orthorhombic La3Rh3Ga2 (space group No. 63); DFT-r2SCAN; interband ε2 at 3 eV 15; interband ε2 at 5 eV 7.2
orthorhombic ScNiRhCu (space group No. 47); DFT-r2SCAN; magnitude of CQ(Ni) 9.40 MHz; highest Ni NQR frequency 4.72 MHz; Rh-site Vzz -8.41 ×10²¹ V/m²; EFG asymmetry (Rh) 0.33; Cu-site Vzz -3.14 ×10²¹ V/m²; EFG asymmetry (Cu) 0.97
hexagonal LaAu2Zn3 (space group No. 191); DFT-r2SCAN; bulk elastic modulus 100 GPa
monoclinic ZrS2 (space group No. 11); DFT-HSE06; calculated Eg^dir 2.10 eV; calculated electronic band gap Eg with SOC included 1.84 eV; vs experimental value: ZrS2 (P-3m1): band gap = 1.82 eV
tetragonal SrPdAuIn2 (space group No. 129); DFT-r2SCAN; E_f -0.66 eV atom⁻¹
monoclinic Rb2TmYTe4 (space group No. 10); r2SCAN+rVV10; number of electrons in occupied 4p states per Rb atom 6.0; mean energy of the filled rubidium 4p states measured from the valence band edge -11.24 eV; number of electrons in occupied 5d states per Tm atom 1.8; number of electrons in occupied 4d states per Y atom 1.8; number of electrons in occupied 5s states per Te atom 1.7; mean energy of the filled tellurium 5s states measured from the valence band edge -10.11 eV
monoclinic SrCa2LaS4 (space group No. 10); DFT-r2SCAN; number of electrons in occupied 5d states per La atom 2.1; number of electrons in occupied 4f states per La atom 0.2; normalized first moment of the occupied La 4f projected density of states about EF -3.64 eV; number of electrons in occupied 3p states per S atom 5.2; normalized first moment of the occupied S 3p projected density of states about EF -4.44 eV
orthorhombic LaY2Ir2PtZn3 (space group No. 38); DFT-r2SCAN; Drude plasma frequency 3.41 eV; root mean square (RMS) electron velocity on the Fermi surface 4.19 ×10⁵ m/s; product of electrical resistivity ρ and carrier mean free path λ 19.1 ×10⁻¹⁶ Ω m²; min. plasma freq. 2.93 eV; largest principal value of ωp 4.14 eV; product of bulk resistivity and mean free path (ρ0λ) along the optimal axis 12.6 ×10⁻¹⁶ Ω m²